V_O with added H near the a-Al2O3/a-InGaZnO4 interface, a-Al2O3 side of interface 1, d = 5.1 Å by HSE06 (remark: one site in one model; a nearby site is lower; a lower state of another sort isn't counted; a lower structure may be missing; the passivant doesn't stay bonded at the defect; not checked against measurements) -> energy to release H to an interstitial site 5.2 Å into amorphous Al2O3, Fermi level at the VBM of amorphous InGaZnO4 0.58 eV, E_b(H) referenced to H interstitial 5.2 Å inside a-Al2O3, bound > 0, E_F = E_C of a-InGaZnO4 0.58 eV